compound & case & functional & remark & minimum segregation energy over all sites, relative to a substitutional site in bulk CuAl$_2$ (negative if bound) [eV] \\
\hline
Co substituting for Al at the coincidence θ-CuAl$_2$–TaN interface (Al-terminated CuAl$_2$(001), Ta-terminated WC-type TaN(0001)) & one solute atom per 1.08 nm², matched at 3:15 surface cells, rotated by 15°, TaN strained by 0.1% and -3.7% & GGA-PBEsol & not checked against measurements; an idealized interface, with no sites tried inside the TaN; a lower, rearranged form isn't counted & -0.92 \\
In on Al sites at the (211) twin boundary in θ-CuAl$_2$ & one solute atom per 0.74 nm² & GGA-PBEsol & not checked against measurements & -0.18 \\